r2SCAN on HSE06 geometries predicts that the complex formed by Ge replacing Zr and Sr replacing Zr in baddeleyite (ZrO₂) (charge -1, spin 1/2, about C1 symmetry, nucleus: Zr with 7 O at 2.00 to 2.36 Å, 2.15 Å from the atom with the most spin) (remark: this charge is never the stable one; the isotropic part is numerically unsure by about 3 MHz; the isotropic part lacks core polarization; in a test radical the isotropic part was over 25% off the all-electron value) has an a_iso(⁹¹Zr) of 11.2 MHz.

PBEsol on HSE06 geometries gives La on Hf's site next to a vacancy of O in HfZrO4 (space group Pc) (polar orthorhombic phase, Hf and Zr in alternate (001) planes, charge -2, spin 1/2, on the O site with 2 Hf and 1 Zr at a mean 2.11 Å, about C1 symmetry, nucleus: Zr with 7 O at 2.00 to 2.29 Å, with the most spin) (remark: hardly checked against measurements for such a metal; much of the isotropic part may be the PAW potential's error; the isotropic part is numerically unsure by about 3 MHz; the orbital term is left out, and may be large; the isotropic part lacks core polarization) an a_iso(⁹¹Zr) of 17.6 MHz.